DFT results

| formula | space group | system | theory | remark | result |
|---|---|---|---|---|---|
| (1 0 0)-oriented Co2Sc2Si surface | Immm, no. 71 | slab thickness = 3.8 Å | PBEsol+DMFT | - | largest local d moment surviving at long times in the paramagnet 0.100 μB; highest instantaneous on-site magnetic moment of the d electrons 1.389 μB; mass enhancement m*/m 1.116 |
| MnP-type WP | Pnma | - | r2SCAN+SOC | - | N(E) within ~0.4 eV of EF 0.427 states/eV per atom |
| Sc3Ir2Sn | P4/mmm | neutral Ir vacancy, 24-atom cell | DFT-HSE06 | - | N(E) within ~0.4 eV of EF 0.402 states/eV per atom |
| (10-10)-oriented Al3NiCa3Si2 surface | P-62m, no. 189 | slab thickness = 17.7 Å | DFT-PBEsol | - | electron work function 3.1 eV |
| HgCd5S3Se3 | P3m1, no. 156 | Li_Hg center, 1 in every 4 substituted | DFT-HSE06 | - | calculated largest energy gap near the Fermi level 1.372 eV; calculated energy gap between occupied and unoccupied states 0.000 eV |
| K2TeI4 | I4/mmm, no. 139 | - | DFT-HSE06 | - | Voigt–Reuss–Hill shear modulus 3.68 GPa; VRH Young's modulus 9.54 GPa; elastic constant C11 21.02 GPa; elastic constant C12 3.90 GPa; elastic constant C13 2.36 GPa; elastic constant C33 13.25 GPa |
| BaNi2As2O8 | R-3 | P substituting for As, 1 in 8 | RS-DDH | - | calculated largest energy gap near the Fermi level 5.414 eV; calculated energy gap between occupied and unoccupied states 5.414 eV; total magnetic moment per cell 16 μB; maximum local spin moment 1.752 μB |
| GaIn6P3As4 | R3m, no. 160 | - | DFT-PBEsol | - | elastic constant C33 116.8 GPa; elastic constant C44 26.39 GPa; Hill-averaged Poisson ratio 0.290; Vickers hardness (empirical model) 4.524 GPa |
| (11-20)-oriented BiAuSr surface | P-6m2, no. 187 | slab thickness = 14.3 Å | DFT-PBEsol | doubtful | electron work function 3.5 eV |
| Nb2Ta2CN3 | Cm, no. 8 | Bi_Nb center (next to 2 C and 4 N), x_Bi = 25% | DFT-PBEsol | - | cell parameter a 12.27 Å; unit-cell parameter b 3.051 Å; unit-cell edge length c 5.288 Å; ⟨d⟩ from the doped site to its 6 NNs 2.412 Å; volume change per atom 6.019 % |
| GaMoTi | I4mm, no. 107 | Zn_Ga center, 1 in every 9 substituted | SevenNet-l3i5 (machine-learned potential) | doubtful: it relaxed to a cell whose proportions differ from the given one's by over 8% | substitutional energy 0.6 eV |
| ordered GaP0.25As0.75 | Pm, no. 6 | Va_P× center (site 1 of 2), supercell size: 32 atoms, reference: pure elements | DFT (LDA) | doubtful: it includes the strain energy of another functional's geometry | formation energy E_f 3.1 eV |
| Al4CuNi2 | R-3m, no. 166 | - | rev-vdW-DF2 | doubtful: it includes the strain energy of another functional's geometry | ΔHf -0.5 eV atom⁻¹ |
| (1 1 0)-oriented PtMgLiSb surface | F-43m, no. 216 | slab thickness = 9.1 Å | r2SCAN+rVV10 | - | electron work function 2.6 eV |
| ordered Cd0.5Hg0.5C2N2S2 | I-4, no. 82 | P_S center, x_P = 12.5% | LAK | - | total magnetic moment per cell 1 μB; maximum local spin moment 0.378 μB |
| Sr2TeBr2 | R-3m, no. 166 | nanosheet, 3 ML | r2SCAN+D3(BJ) | - | cleavage energy Ecl 0.2 J m-2 |